Relaxed structures from a DFT study of an O vacancy near the interface of amorphous HfO2 on monolayer MoS2

They can include metastable forms and reference structures, such as a clean host or a free molecule. Learned potentials proposed many of the starting structures, and made any amorphous part.

A reaction's end (H9Hf46Mo16O95S32, charge +1), relaxed in r2SCAN+rVV10:
198
Lattice="12.6898 0 0 0 10.9897 0 0 0 19.6023" pbc="T T T"
S 1.38 1.403 1.537
S 4.529 1.409 1.539
S 7.701 1.405 1.502
S 10.905 1.411 1.534
S 6.114 4.143 1.518
S 9.317 4.131 1.515
S 12.494 4.136 1.524
S 1.386 6.891 1.518
S 7.704 6.893 1.493
S 10.902 6.879 1.479
S 2.971 9.661 1.523
S 6.119 9.658 1.537
S 9.311 9.67 1.504
S 12.505 9.654 1.486
S 2.954 4.143 1.563
S 4.518 6.913 1.554
Mo 9.3 5.981 3.042
Mo 10.911 8.72 3.024
Mo 2.954 0.489 3.103
Mo 6.127 0.493 3.086
Mo 9.294 0.497 3.062
Mo 12.482 0.473 3.08
Mo 1.372 3.227 3.111
Mo 4.548 3.234 3.103
Mo 7.713 3.238 3.062
Mo 10.899 3.242 3.09
Mo 2.955 5.979 3.104
Mo 6.131 5.982 3.068
Mo 12.483 5.979 3.064
Mo 1.383 8.725 3.064
Mo 4.546 8.741 3.095
Mo 7.713 8.725 3.052
S 1.351 1.382 4.649
S 7.713 1.414 4.63
S 10.868 1.392 4.636
S 6.146 4.162 4.636
S 9.296 4.166 4.623
S 12.474 4.171 4.647
S 1.367 6.901 4.641
S 4.559 6.901 4.638
S 7.725 6.9 4.61
S 10.876 6.899 4.585
S 2.951 9.638 4.648
S 6.149 9.645 4.645
S 9.318 9.617 4.564
S 12.482 9.612 4.598
S 4.548 1.4 4.661
S 2.97 4.149 4.673
H 8.943 10.176 6.639
H 11.226 7.329 7.024
H 9.075 3.46 7.147
H 5.679 6.546 7.247
O 2.518 1.948 7.265
O 11.926 10.637 7.293
O 9.155 10.809 7.336
O 12.107 2.565 7.353
O 12.109 7.443 7.399
Hf 10.768 1.178 7.513
O 1.661 4.713 7.639
O 6.55 6.338 7.621
O 3.756 6.55 7.605
O 5.314 3.605 7.79
O 4.269 9.747 7.813
O 8.979 2.887 7.929
O 1.858 9.636 7.92
Hf 2.93 0.351 8.323
Hf 3.668 4.632 8.272
O 11.038 4.955 8.333
H 4.937 0.919 8.422
Hf 1.083 2.819 8.364
Hf 12.602 9.212 8.419
O 7.528 8.988 8.459
Hf 0.135 5.762 8.572
Hf 3.258 8.117 8.637
Hf 6.798 2.754 8.715
Hf 5.917 10.138 8.866
O 7.328 0.713 9.114
O 1.329 7.419 9.058
O 1.021 1.04 9.284
Hf 7.211 7.037 9.301
O 10.421 0.73 9.408
O 9.135 6.456 9.367
O 10.665 8.871 9.399
Hf 9.062 10.071 9.36
O 2.975 3.177 9.596
Hf 9.64 4.43 9.605
O 7.481 4.503 9.562
O 5.288 8.081 9.587
O 0.592 4.215 9.937
O 3.719 5.537 10.127
O 3.131 0.101 10.31
O 0.452 9.639 10.349
O 12.168 6.537 10.411
O 5.924 2.598 10.489
O 11.087 3.203 10.605
O 3.048 8.241 10.773
O 8.403 8.529 10.821
O 5.764 10.556 10.779
O 8.491 2.638 10.892
Hf 10.198 7.372 10.935
O 6.5 6.243 11.133
Hf 1.124 0.485 11.207
Hf 0.886 7.869 11.184
O 8.777 10.952 11.241
Hf 10.257 1.564 11.288
Hf 4.596 6.928 11.342
Hf 7.015 1.085 11.416
Hf 2.89 4.001 11.437
O 10.237 5.364 11.38
Hf 6.81 4.188 11.591
Hf 12.177 4.683 11.656
O 1.494 5.486 11.944
Hf 4.01 10.168 11.876
O 1.768 2.281 12.082
O 11.629 8.249 12.112
O 11.996 0.742 12.156
O 4.847 4.312 12.271
O 5.232 8.597 12.482
O 2.056 10.249 12.507
Hf 8.212 9.307 12.74
O 4.566 0.654 12.99
O 6.837 2.468 13.015
O 8.195 4.685 13.026
O 9.255 7.411 12.974
O 1.484 7.898 13.051
O 3.733 6.573 13.175
O 7.131 10.914 13.182
O 9.765 1.713 13.258
O 12.305 3.582 13.362
O 9.921 9.851 13.468
O 12.18 6.155 13.644
O 2.755 4.038 13.663
Hf 1.764 6.085 14.007
Hf 11.033 7.957 14.045
Hf 11.143 0.373 14.12
Hf 1.316 2.594 14.145
O 6.007 5.969 14.19
Hf 8.521 3.032 14.29
Hf 5.026 7.778 14.35
Hf 8.045 6.305 14.391
O 7.178 8.336 14.389
Hf 1.576 9.46 14.402
Hf 5.88 0.899 14.455
Hf 4.612 4.493 14.458
O 12.223 9.612 14.525
O 1.707 0.547 14.671
O 3.538 9.11 14.832
O 4.762 2.514 15.12
O 9.989 6.187 15.12
Hf 11.554 4.792 15.179
O 12.429 1.762 15.331
O 0.921 4.571 15.326
O 10.177 3.278 15.446
O 1.335 7.542 15.392
O 7.498 1.806 15.529
O 7.798 4.546 15.503
O 3.401 5.821 15.494
O 5.685 10.301 15.645
O 10.157 0.551 15.791
O 9.919 8.727 15.854
O 2.248 2.605 16.107
O 11.972 6.549 16.426
O 5.232 7.81 16.373
O 7.84 6.945 16.462
O 5.273 4.514 16.593
Hf 7.07 8.908 16.598
O 1.618 9.682 16.647
Hf 1.264 0.727 16.718
Hf 3.876 9.521 16.852
Hf 11.211 2.095 17.03
Hf 4.216 2.469 17.094
Hf 10.152 7.128 17.099
O 8.062 10.55 17.135
O 11.815 4.09 17.157
O 3.326 0.538 17.294
Hf 1.208 3.994 17.298
Hf 7.189 5.084 17.325
Hf 0.801 7.736 17.263
Hf 10.239 10.198 17.341
O 12.052 0.13 17.39
Hf 7.732 1.569 17.504
Hf 3.785 5.996 17.461
O 3.046 7.923 17.805
O 5.785 1.574 17.908
O 1.607 5.932 17.862
O 11.576 8.48 17.93
O 0.526 2.218 18.008
O 7.816 3.45 18.136
O 3.235 4.005 18.053
O 5.633 9.474 18.134
O 9.732 1.281 18.183
O 9.157 5.673 18.214
O 8.911 8.527 18.226
O 5.664 6.098 18.509
H 5.816 10.352 18.506
H 9.538 4.892 18.634
H 5.827 6.883 19.046
H 8.787 8.368 19.167

A reaction's end (H9Hf46Mo16O95S32, charge +1), relaxed in r2SCAN+rVV10:
198
Lattice="12.6898 0 0 0 10.9897 0 0 0 19.6023" pbc="T T T"
S 7.707 1.375 1.385
S 6.182 4.091 1.549
S 9.385 4.064 1.545
S 10.967 6.801 1.496
S 7.783 6.858 1.518
S 9.411 9.646 1.55
S 12.602 9.581 1.515
S 10.938 1.306 1.609
S 1.45 1.35 1.562
S 4.6 1.36 1.58
S 3.016 4.092 1.599
S 12.549 4.059 1.561
S 1.457 6.825 1.551
S 4.59 6.878 1.591
S 3.053 9.61 1.558
S 6.205 9.625 1.569
Mo 11.039 8.626 3.049
Mo 3.012 0.437 3.135
Mo 12.597 0.38 3.11
Mo 6.258 0.496 3.114
Mo 9.16 0.548 3.089
Mo 7.77 3.114 3.083
Mo 4.61 3.191 3.134
Mo 10.959 3.169 3.13
Mo 3.029 5.926 3.138
Mo 6.213 5.944 3.09
Mo 9.358 5.928 3.074
Mo 12.543 5.908 3.094
Mo 1.47 8.659 3.098
Mo 4.621 8.708 3.129
Mo 7.796 8.682 3.081
Mo 1.435 3.169 3.15
S 6.226 4.111 4.648
S 10.941 6.827 4.62
S 7.797 6.863 4.644
S 12.576 9.54 4.629
S 9.413 9.611 4.554
S 1.418 1.326 4.689
S 10.898 1.293 4.672
S 4.626 1.351 4.679
S 3.044 4.104 4.711
S 9.351 4.094 4.656
S 12.53 4.104 4.679
S 1.437 6.834 4.669
S 4.649 6.856 4.658
S 3.033 9.586 4.682
S 6.238 9.613 4.68
S 7.726 1.415 4.793
H 9.011 10.168 6.565
H 11.477 7.248 6.734
H 9.069 3.405 7.089
H 5.593 6.463 7.225
O 2.663 1.917 7.342
H 4.674 2.556 7.302
O 9.236 10.698 7.349
Hf 10.847 1.155 7.43
O 12.185 7.383 7.391
O 12.039 10.641 7.359
O 12.186 2.557 7.467
O 3.543 6.713 7.473
O 5.254 3.239 7.698
O 1.744 4.777 7.694
O 9.015 2.93 7.945
O 5.949 5.863 7.904
O 1.822 9.512 7.882
O 4.282 9.95 7.942
Hf 3.781 4.856 8.224
Hf 2.704 0.244 8.329
Hf 1.212 2.882 8.364
O 11.096 4.923 8.389
O 7.585 8.75 8.403
Hf 12.558 9.139 8.44
Hf 0.159 5.77 8.594
Hf 3.213 8.122 8.706
O 7.092 0.668 8.826
Hf 6.957 2.664 8.753
Hf 6.006 9.89 8.844
O 1.319 7.41 9.164
O 1.028 1.095 9.306
O 9.112 6.425 9.349
Hf 7.141 6.821 9.3
Hf 9.099 9.979 9.308
O 10.38 0.683 9.355
O 10.68 8.812 9.407
O 3.109 3.342 9.526
O 5.294 8.018 9.536
Hf 9.645 4.419 9.591
O 7.429 4.563 9.557
O 0.704 4.186 10.036
O 3.63 5.765 10.012
O 3.15 0.136 10.271
O 0.479 9.653 10.343
O 5.893 2.584 10.446
O 12.12 6.514 10.412
O 11.052 3.198 10.618
O 8.398 2.582 10.675
O 5.787 10.478 10.705
O 8.402 8.513 10.811
O 3.077 8.295 10.852
Hf 10.153 7.344 10.962
O 8.619 10.962 11.131
Hf 1.087 0.51 11.233
Hf 10.178 1.535 11.209
O 6.512 6.287 11.16
Hf 0.834 7.855 11.233
Hf 2.724 4.077 11.347
O 10.191 5.345 11.4
Hf 4.568 6.894 11.437
Hf 6.847 1.058 11.499
Hf 6.733 4.2 11.586
Hf 12.13 4.694 11.675
Hf 4.006 10.171 11.826
O 1.445 5.634 11.94
O 1.75 2.332 12.048
O 11.946 0.765 12.091
O 4.754 4.527 12.12
O 11.598 8.26 12.087
O 5.251 8.618 12.458
O 2.1 10.352 12.528
Hf 8.181 9.33 12.725
O 4.81 0.705 12.787
O 6.789 2.548 12.99
O 8.139 4.715 12.994
O 9.238 7.438 12.975
O 1.45 7.989 13.078
O 9.693 1.759 13.171
O 3.691 6.666 13.261
O 7.207 10.979 13.267
O 12.295 3.62 13.356
O 9.906 9.893 13.394
O 2.716 4.115 13.606
O 12.144 6.202 13.646
Hf 1.718 6.157 14.038
Hf 11.095 0.445 14.087
Hf 11.004 8.018 14.055
Hf 1.306 2.657 14.156
O 5.963 6.035 14.161
Hf 8.484 3.072 14.289
Hf 8.015 6.341 14.385
Hf 5.04 7.888 14.377
O 7.173 8.372 14.391
Hf 1.552 9.534 14.424
Hf 5.875 0.937 14.507
Hf 4.552 4.582 14.466
O 12.196 9.698 14.472
O 1.712 0.621 14.666
O 3.51 9.17 14.839
O 4.693 2.545 15.053
O 9.957 6.233 15.121
Hf 11.515 4.846 15.193
O 12.401 1.805 15.298
O 0.882 4.621 15.323
O 10.154 3.313 15.396
O 1.275 7.609 15.407
O 7.459 1.849 15.534
O 7.759 4.592 15.477
O 3.313 5.819 15.532
O 5.641 10.298 15.618
O 10.121 0.595 15.747
O 9.924 8.762 15.82
O 2.209 2.677 16.099
O 5.193 7.834 16.387
O 5.234 4.548 16.534
O 11.935 6.585 16.452
O 7.82 6.98 16.457
O 1.583 9.741 16.643
Hf 1.236 0.788 16.716
Hf 7.043 8.929 16.661
Hf 3.839 9.575 16.876
Hf 11.179 2.131 17.014
Hf 4.175 2.544 17.064
O 11.771 4.125 17.141
Hf 10.118 7.179 17.115
O 8.033 10.594 17.055
O 12.023 0.174 17.341
O 3.294 0.594 17.265
Hf 1.167 4.053 17.311
Hf 7.174 5.118 17.326
Hf 0.758 7.79 17.293
Hf 10.209 10.251 17.323
Hf 3.745 6.047 17.488
Hf 7.687 1.587 17.558
O 5.73 1.637 17.84
O 2.994 7.973 17.794
O 1.562 5.986 17.869
O 11.53 8.541 17.918
O 0.486 2.263 17.984
O 3.196 4.062 18.044
O 9.715 1.287 18.145
O 7.829 3.477 18.074
O 5.596 9.495 18.139
O 9.119 5.71 18.198
O 8.859 8.595 18.206
O 5.636 6.061 18.49
H 9.487 5.003 18.746
H 5.777 10.259 18.705
H 8.801 8.572 19.174
H 5.763 6.592 19.289

A reaction's end (H9Hf46Mo16O95S32, charge +1), relaxed in r2SCAN+rVV10:
198
Lattice="12.6898 0 0 0 10.9897 0 0 0 19.6023" pbc="T T T"
S 1.395 1.396 1.54
S 4.541 1.403 1.543
S 7.712 1.398 1.501
S 10.919 1.404 1.532
S 6.125 4.14 1.521
S 9.33 4.125 1.512
S 12.509 4.129 1.524
S 1.401 6.885 1.52
S 7.714 6.888 1.492
S 10.916 6.873 1.477
S 12.52 9.648 1.487
S 2.986 9.654 1.528
S 6.13 9.652 1.54
S 9.325 9.664 1.502
S 2.968 4.138 1.567
S 4.53 6.908 1.558
Mo 9.313 5.975 3.039
Mo 10.925 8.714 3.022
Mo 2.968 0.482 3.107
Mo 6.14 0.487 3.088
Mo 9.307 0.49 3.06
Mo 12.495 0.466 3.081
Mo 1.385 3.22 3.114
Mo 4.56 3.228 3.107
Mo 7.728 3.231 3.06
Mo 10.912 3.235 3.088
Mo 2.97 5.975 3.109
Mo 6.143 5.979 3.072
Mo 12.497 5.972 3.064
Mo 1.396 8.718 3.067
Mo 4.559 8.732 3.102
Mo 7.727 8.719 3.052
S 7.728 1.409 4.629
S 10.88 1.386 4.634
S 6.163 4.156 4.634
S 9.31 4.161 4.621
S 12.485 4.164 4.647
S 1.379 6.894 4.644
S 7.742 6.897 4.608
S 10.888 6.892 4.582
S 6.164 9.638 4.648
S 9.332 9.611 4.563
S 12.494 9.606 4.599
S 1.362 1.375 4.651
S 4.562 1.393 4.664
S 2.983 4.144 4.677
S 4.573 6.893 4.651
S 2.963 9.63 4.652
H 8.945 10.153 6.644
H 11.216 7.349 7.008
H 9.057 3.454 7.155
O 2.516 1.981 7.271
H 6.301 5.447 7.328
O 11.911 10.637 7.284
O 9.141 10.793 7.339
O 12.082 2.562 7.352
O 12.095 7.456 7.393
Hf 10.748 1.171 7.512
O 6.693 6.305 7.542
O 1.619 4.719 7.631
O 3.668 6.548 7.616
O 5.361 3.734 7.79
O 4.262 9.782 7.814
O 8.959 2.878 7.934
O 1.849 9.665 7.917
Hf 2.924 0.379 8.325
Hf 3.626 4.654 8.269
O 11.018 4.962 8.331
H 4.968 0.968 8.401
Hf 1.055 2.83 8.364
Hf 12.597 9.222 8.419
O 7.529 8.963 8.458
Hf 0.111 5.777 8.57
Hf 3.242 8.137 8.618
Hf 6.783 2.733 8.725
Hf 5.924 10.13 8.851
O 7.334 0.7 9.117
O 1.303 7.445 9.056
O 1.011 1.047 9.279
Hf 7.198 7.011 9.267
O 10.413 0.721 9.409
O 9.126 6.452 9.397
O 10.665 8.866 9.405
Hf 9.059 10.059 9.369
O 2.956 3.186 9.598
Hf 9.63 4.43 9.611
O 7.468 4.493 9.559
O 5.28 8.074 9.555
O 0.565 4.22 9.925
O 3.714 5.532 10.135
O 3.129 0.127 10.311
O 12.162 6.538 10.421
O 0.443 9.654 10.351
O 5.91 2.587 10.489
O 11.074 3.199 10.604
O 3.043 8.257 10.755
O 8.408 8.535 10.831
O 5.757 10.545 10.763
O 8.474 2.632 10.886
Hf 10.191 7.368 10.948
O 6.488 6.239 11.11
Hf 1.118 0.496 11.205
Hf 0.874 7.883 11.181
O 8.769 10.952 11.247
Hf 10.246 1.56 11.288
Hf 4.591 6.95 11.319
Hf 7.003 1.074 11.423
Hf 2.901 4 11.445
O 10.236 5.357 11.39
Hf 6.805 4.183 11.592
Hf 12.174 4.678 11.656
O 1.49 5.472 11.945
Hf 4.004 10.18 11.871
O 1.762 2.287 12.085
O 11.63 8.255 12.119
O 11.99 0.747 12.155
O 4.852 4.283 12.281
O 5.219 8.603 12.479
O 2.052 10.257 12.502
Hf 8.214 9.306 12.746
O 4.583 0.668 12.97
O 6.841 2.462 13.016
O 8.189 4.685 13.024
O 9.256 7.41 12.981
O 1.493 7.9 13.042
O 3.733 6.562 13.149
O 7.126 10.907 13.187
O 9.761 1.714 13.258
O 12.299 3.582 13.368
O 9.923 9.853 13.472
O 12.181 6.157 13.645
O 2.755 4.039 13.671
Hf 1.764 6.086 14
Hf 11.142 0.376 14.121
Hf 1.312 2.597 14.148
Hf 11.036 7.958 14.051
O 6.006 5.964 14.182
Hf 8.52 3.033 14.291
Hf 5.014 7.766 14.342
Hf 8.042 6.305 14.392
O 7.168 8.332 14.387
Hf 1.576 9.463 14.397
Hf 5.88 0.901 14.458
Hf 4.614 4.488 14.458
O 12.224 9.616 14.527
O 1.708 0.55 14.671
O 3.539 9.113 14.826
O 4.757 2.51 15.123
O 9.986 6.184 15.122
Hf 11.553 4.793 15.177
O 12.427 1.761 15.334
O 0.922 4.575 15.328
O 10.175 3.277 15.447
O 1.333 7.545 15.385
O 7.496 1.806 15.53
O 7.795 4.546 15.503
O 3.412 5.842 15.48
O 5.68 10.31 15.653
O 10.155 0.551 15.792
O 9.916 8.725 15.853
O 2.244 2.607 16.11
O 11.97 6.554 16.42
O 5.229 7.812 16.365
O 7.837 6.944 16.462
O 5.269 4.515 16.59
Hf 7.066 8.907 16.594
O 1.618 9.684 16.642
Hf 1.26 0.728 16.718
Hf 3.876 9.525 16.847
Hf 11.208 2.096 17.032
Hf 4.212 2.47 17.097
Hf 10.15 7.128 17.099
O 8.058 10.549 17.134
O 11.812 4.093 17.157
O 3.322 0.539 17.297
Hf 1.204 3.996 17.299
Hf 7.186 5.084 17.326
Hf 0.799 7.74 17.257
Hf 10.236 10.199 17.342
O 12.049 0.131 17.392
Hf 7.728 1.567 17.506
Hf 3.784 6.002 17.454
O 3.046 7.927 17.8
O 5.782 1.578 17.912
O 1.606 5.936 17.854
O 11.574 8.481 17.927
O 0.522 2.219 18.009
O 3.232 4.011 18.05
O 7.816 3.45 18.134
O 5.632 9.462 18.134
O 9.729 1.279 18.184
O 9.153 5.673 18.215
O 8.909 8.527 18.225
O 5.66 6.102 18.505
H 5.818 10.331 18.523
H 9.534 4.891 18.633
H 5.822 6.889 19.04
H 8.784 8.367 19.166

A reaction's end (H9Hf46Mo16O95S32, charge +1), relaxed in r2SCAN+rVV10:
198
Lattice="12.6898 0 0 0 10.9897 0 0 0 19.6023" pbc="T T T"
S 7.718 1.376 1.36
S 1.47 1.353 1.545
S 6.197 4.096 1.539
S 9.402 4.069 1.527
S 12.568 4.064 1.545
S 1.475 6.826 1.542
S 10.988 6.803 1.48
S 7.797 6.859 1.502
S 3.07 9.611 1.544
S 9.43 9.648 1.529
S 12.621 9.581 1.5
S 10.959 1.312 1.586
S 4.614 1.367 1.565
S 3.035 4.096 1.588
S 4.607 6.88 1.583
S 6.219 9.63 1.555
Mo 11.056 8.629 3.033
Mo 3.032 0.44 3.12
Mo 12.613 0.382 3.09
Mo 6.27 0.5 3.097
Mo 9.178 0.554 3.063
Mo 7.787 3.113 3.064
Mo 1.452 3.171 3.135
Mo 4.626 3.193 3.124
Mo 10.976 3.173 3.111
Mo 3.046 5.927 3.129
Mo 6.231 5.948 3.081
Mo 9.377 5.934 3.056
Mo 12.56 5.911 3.082
Mo 1.488 8.662 3.086
Mo 4.638 8.711 3.116
Mo 7.814 8.687 3.06
S 9.429 9.619 4.534
S 10.912 1.294 4.649
S 6.245 4.109 4.638
S 9.367 4.098 4.637
S 10.957 6.832 4.608
S 7.821 6.872 4.622
S 12.593 9.545 4.614
S 1.434 1.328 4.67
S 4.641 1.355 4.669
S 3.057 4.102 4.701
S 12.545 4.103 4.665
S 1.454 6.836 4.659
S 4.665 6.862 4.651
S 3.051 9.59 4.669
S 6.258 9.618 4.662
S 7.748 1.416 4.771
H 8.938 10.14 6.583
H 11.502 7.245 6.747
H 9.092 3.481 7.038
H 6.015 6.529 6.961
O 9.192 10.682 7.348
Hf 10.789 1.119 7.383
O 2.533 1.928 7.369
O 12.216 7.385 7.397
O 11.997 10.62 7.362
O 12.111 2.53 7.458
O 3.706 6.571 7.561
O 1.715 4.679 7.728
O 6.502 6.118 7.685
O 8.987 3.012 7.892
O 5.337 3.502 7.851
O 1.84 9.51 7.873
O 4.277 9.922 7.919
Hf 3.734 4.677 8.24
Hf 2.718 0.252 8.321
O 11.143 4.93 8.332
Hf 1.086 2.818 8.408
O 7.609 8.832 8.429
Hf 12.594 9.143 8.439
Hf 6.929 2.779 8.635
Hf 0.199 5.771 8.592
O 6.951 0.758 8.699
Hf 3.28 8.084 8.657
Hf 6.018 9.964 8.797
O 1.376 7.385 9.143
O 10.312 0.729 9.33
O 0.982 1.022 9.318
O 9.202 6.472 9.322
Hf 7.227 6.905 9.31
Hf 9.129 9.97 9.319
O 10.716 8.833 9.431
Hf 9.676 4.482 9.522
O 5.315 8 9.53
O 7.489 4.577 9.619
O 3.172 3.186 9.672
O 0.697 4.15 10.069
O 3.637 5.644 10.073
H 4.766 2.63 10.216
O 3.165 0.162 10.266
O 5.742 2.568 10.42
O 12.147 6.508 10.401
O 0.506 9.622 10.354
O 10.979 3.206 10.595
O 5.805 10.478 10.682
O 8.217 2.529 10.764
O 3.101 8.29 10.799
O 8.423 8.487 10.82
Hf 10.194 7.353 10.977
O 8.597 10.943 11.122
Hf 1.077 0.494 11.25
Hf 10.126 1.544 11.206
O 6.526 6.268 11.187
Hf 0.879 7.832 11.222
Hf 2.731 4.085 11.416
O 10.197 5.356 11.384
Hf 4.598 6.889 11.379
Hf 6.84 1.036 11.548
Hf 6.803 4.217 11.624
Hf 12.12 4.686 11.685
Hf 4.017 10.159 11.801
O 11.899 0.756 12.05
O 1.417 5.624 11.958
O 1.727 2.302 12.088
O 11.638 8.243 12.104
O 4.795 4.418 12.175
O 5.247 8.612 12.465
O 2.122 10.337 12.525
Hf 8.177 9.298 12.732
O 4.838 0.694 12.765
O 6.773 2.54 13.032
O 8.181 4.698 13.019
O 9.253 7.426 12.992
O 1.486 7.977 13.071
O 9.677 1.751 13.174
O 3.701 6.619 13.195
O 7.218 10.963 13.279
O 12.277 3.608 13.362
O 9.903 9.878 13.385
O 2.707 4.103 13.618
O 12.142 6.189 13.66
Hf 1.724 6.151 14.04
Hf 11.084 0.432 14.076
Hf 11.017 8.004 14.065
Hf 1.293 2.638 14.168
O 5.977 5.998 14.16
Hf 8.479 3.046 14.328
Hf 4.568 4.542 14.446
Hf 8.022 6.333 14.405
Hf 5.014 7.828 14.359
O 7.16 8.351 14.389
Hf 1.56 9.523 14.422
Hf 5.873 0.929 14.523
O 12.202 9.697 14.457
O 1.714 0.605 14.668
O 3.514 9.142 14.841
O 4.673 2.513 15.058
O 9.959 6.211 15.138
Hf 11.516 4.831 15.202
O 12.395 1.785 15.295
O 0.887 4.613 15.331
O 10.156 3.292 15.411
O 1.254 7.602 15.4
O 7.759 4.577 15.49
O 3.352 5.85 15.494
O 7.447 1.827 15.567
O 5.634 10.306 15.644
O 10.118 0.573 15.74
O 9.93 8.743 15.819
O 2.199 2.66 16.108
O 5.197 7.821 16.371
O 5.233 4.521 16.528
O 11.937 6.565 16.465
O 7.818 6.964 16.462
O 1.585 9.724 16.64
Hf 1.234 0.769 16.721
Hf 7.035 8.912 16.658
Hf 3.845 9.563 16.873
Hf 11.175 2.111 17.018
Hf 4.169 2.531 17.073
O 11.77 4.107 17.148
Hf 10.12 7.162 17.124
O 8.029 10.576 17.061
O 12.019 0.155 17.337
O 3.289 0.577 17.27
Hf 1.161 4.036 17.32
Hf 7.171 5.098 17.336
Hf 0.758 7.779 17.294
Hf 10.204 10.233 17.323
Hf 3.747 6.038 17.468
Hf 7.672 1.558 17.602
O 2.997 7.959 17.786
O 5.715 1.636 17.87
O 1.568 5.974 17.853
O 11.531 8.528 17.92
O 0.48 2.242 17.989
O 3.193 4.057 18.036
O 9.714 1.264 18.146
O 7.834 3.456 18.076
O 5.595 9.447 18.146
O 9.116 5.692 18.202
O 8.86 8.578 18.204
O 5.627 6.048 18.482
H 9.483 4.989 18.756
H 5.78 10.166 18.767
H 8.8 8.561 19.173
H 5.744 6.575 19.286
